compound & symmetry & case & theory & shortest He-Zr interatomic distance [Å] & shortest He-N interatomic distance [Å] & He offset from the nearest ideal N position [Å] & He jump distance [Å] \\
\hline
cubic ZrN & Fm3̄m & He hopping between interstitial positions, at the highest-energy saddle point for 3D diffusion, He coordinated by 2 Zr and 2 N & DFT (r2SCAN) & 1.86 & 1.88 & 1.62 & 2.29 \\